First-principles data

Within OFR2, the B_N defect (next to 3 Ti and 3 Zr) in rhombohedral ZrTiV₂N₄ in No. 166 (12.5% B-doped) is found to have a density of electronic states g(E) within roughly 0.4 eV on either side of the Fermi level of 0.609 states/eV per atom.